We ran ωB97X-D3(BJ) on gaseous LaH(iPr)2⁺ (doublet, cation of: hydridodiisopropyllanthanum) and found that its La–H interatomic distance (central atom to ligand) is 2.082 angstrom, its shortest distance from the central lanthanum atom to a ligand carbon atom is 2.371 angstrom, its longest La–C distance from the central atom to a ligand is 2.733 angstrom, its angle subtended at La by two C atoms is 99 deg, its smallest C–La–H valence angle is 98 deg and its maximum C-La-H angle is 115 deg.